1. clean a-InGaZnO4 slab, C atom (bonded to 2 H, C and S) of intact adsorbed EtSH, coverage 0.86 × 10¹⁴ cm⁻²: r2SCAN ΔSCF on r2SCAN+rVV10 geometries (remark: not checked against measurements; one small patch, and a learned potential made the glass; at best metastable, as a reacted form is lower) core-level C 1s binding-energy shift (relative to C bonded to 2 H, C and S in gaseous EtSH) -0.21 eV, initial-state part of the C 1s shift (relative to C bonded to 2 H, C and S in gaseous EtSH) 1.09 eV, final-state (screening) part of the C 1s shift (relative to C bonded to 2 H, C and S in gaseous EtSH) -1.30 eV
2. benzene adsorbed on dried amorphous SiO2, with strained, exposed Si and 1.4 free OH per nm², adsorbed without dissociation, 0.69/nm²: HSE06-D3//r2SCAN+rVV10 (remark: the same calculation in r2SCAN+rVV10 missed its lab check; one small patch, and a learned potential made the glass; the surface is metastable, as it has a lower form) electronic adsorption energy ΔE_ads, exothermic negative -0.78 eV
3. overall reaction RuF5(g) + (5/6) (CH3)3CNH2(g) → Ru(s) + (5/6) CH3CCH(g) + (5/6) HCN(g) + 5 HF(g): r2SCAN+rVV10//rev-vdW-DF2 (remark: this method missed its lab check, putting depositions too far uphill) electronic contribution to the reaction energy 0.92 eV, Gibbs reaction energy at 200 °C, all gases at 1 bar each -2.65 eV, Gibbs reaction energy at 300 °C, all gases at 1 bar each -3.33 eV, Gibbs reaction energy at 400 °C, all gases at 1 bar each -4.00 eV
4. reaction TaO(NH2)(g) + e⁻ → TaO⁺(g) + NH2⁻(g) + e⁻: ωB97M-V//ωB97X-D3(BJ) (remark: not checked against measurements; spin-contaminated) thermodynamic threshold energy at 0 K 11.44 eV
5. a-HfO2 (6.7 OH/nm²), reaction O-H* + MoCl5 → O-MoCl4* + HCl at a full inhibitor layer of aniline (bound by aniline + OH* → C6H6N* + H2O; 4.2 per nm²), less one molecule per cell,, 1.19 nm² surface unit cell, gas-phase pressure of 10 Pa: transition-state theory on HSE06-D3(BJ)//r2SCAN+rVV10 (remark: not checked against measurements; one patch of a glass that a learned potential made; other bonds change too; with estimated vibrations) log10 of the reverse rate constant in s⁻¹ at 400 °C 11.0
6. Si(100)-(2×1), with one Cl on each dimer atom, etch step (*Ge)2SiCl2 + Cl2(g) → (*Ge)SiCl3 + *GeCl (Cl2 breaking the Si-Ge back bond; once the site has reacted with 1 Cl2; Ge in place of three of the site's Si neighbours), 1.18 nm² cell: transition-state theory on rev-vdW-DF2//r2SCAN+rVV10 (remark: r2SCAN+rVV10 missed its lab check on barriers; a lower path may exist; includes the strain of a crowded layer) log10 of the reaction rate per free site (s⁻¹) from the gas at 1 Torr and 25 °C -4.7, log10 of the reaction rate per free site (s⁻¹) from the gas at 1 Torr and 250 °C -1.7, log10 of the reaction rate per free site (s⁻¹) from the gas at 1 Torr and 600 °C 0.0, log10 of the first-order rate constant in s⁻¹ for reaction of the adsorbed reactant at 25 °C 2.1, log10 of the first-order rate constant in s⁻¹ for reaction of the adsorbed reactant at 250 °C 6.2
7. bare Cu(111) surface, recoil ejection of Cu from the surface, kick along the outward normal to the Cu atom, which has 9 Cu-Cu bonds to the surface and is outermost, 0.66 nm² cell at 0 K: r2SCAN molecular dynamics (remark: not checked against measurements; may be off, as the trajectory didn't conserve energy well) estimated residual outward kinetic energy of Cu after escape, for a recoil energy of 5.187 eV 0.17 eV
8. the reaction Ti(HF)NF3* → TiNF3* + HF* on N/Ti-terminated TiN(100): RPBE//rev-vdW-DF2 (remark: freeing the products takes more than this barrier; a reactant or product has no intact minimum) forward activation barrier from the adsorbed reactant 0.22 eV